PBEsol gives Ga3Ir2Ti3 (space group P-62m, No. 189) (on the lattice of Ti3Co2Ga3) a N(E) within ~0.2 eV of EF of 0.398 states/eV per atom.
PBEsol gives Sn4VTa3 (space group Amm2, No. 38) an average volume per atom of 21.3 Å3/atom.
r2SCAN gives Al3AgPtRu (space group Amm2, No. 38) an average volume per atom of 14.8 Å3/atom.
PBEsol+DMFT predicts that CrHf2N3 (space group Immm, No. 71) (+1.5% biaxial strain in the (001) plane, other dimensions held) has a calculated electronic band gap of 0.00 eV.
When TiHfO4 (orthorhombic, Pbcn) is measured, the optical gap is 3.42 eV (film, annealed, indirect allowed transition, XPS Hf:Ti 0.38:0.62, optical absorption). HISS predicts that TiHfO4 (space group C2/m, No. 12) has a calculated electronic band gap of 5.13 eV.
HISS+SOC predicts that TaHf3C2N2 (space group Cmmm, No. 65) has a N(E) within ~0.2 eV of EF of 0.214 states/eV per atom.
TM predicts that MoTaGe2Si2 (space group Amm2, No. 38) has an average volume per atom of 14.6 Å3/atom.
rVV10 gives Sr2SnPbBr8 (space group C2/m) a directionally averaged hole effective mass (harmonic mean) of 0.982 mₑ, a Hill-averaged shear modulus GH of 7.73 GPa, a Young's modulus E in the Hill approximation of 20.21 GPa, a max. Γ phonon freq. (computed cell) of 159.8 1/cm, an alloy formation enthalpy from the P2/m parent compounds SrSnBr4 and SrPbBr4 of 0.063 meV atom⁻¹ and a Hill-averaged Poisson ratio of 0.308.
SCAN predicts that Sn2PbGeSe2Te2 (space group Pm) (+1.6% biaxial strain in the (001) plane) has a calculated smallest valence-to-conduction band gap at the same k-point of 0.550 eV.
PET-OMAD-S (machine-learned potential) predicts that Sc3As2S (space group P-3m1, No. 164) (+1.2% biaxial strain in the (0001) plane) (remark: without LO-TO splitting) has a maximum zone-center phonon frequency (no LO-TO splitting) of 303 1/cm.
r2SCAN predicts that K2TeCl4I2 (space group I4/m, No. 87) (remark: without LO-TO splitting) has a maximum zone-center phonon frequency (no LO-TO splitting) of 263 1/cm.
PBEsol gives GaZnBaSi2 (space group I-4m2, No. 119) a formation energy from the elements of -0.34 eV atom⁻¹.
PET-MAD-S 1.6 (machine-learned potential) predicts that SnTiO4 (space group I41/amd, No. 141) has an average volume per atom of 12.1 Å3/atom.
HSE06 predicts that Sn2Ag (space group Fm-3m, No. 225) (-1.6% biaxial strain in the (111) plane) has an average volume per atom of 26.2 Å3/atom.
PBE0 gives Al5P2As2Sb (space group R3m) (at 1.5 GPa) a calculated electronic band gap of 1.52 eV.
DD-RSH-CAM gives Ga2Al2P3Sb (space group C2) (at 1.5 GPa) (remark: doubtful: the k-points may have missed a band edge, or a crossing of bands) a calculated electronic band gap of 1.75 eV.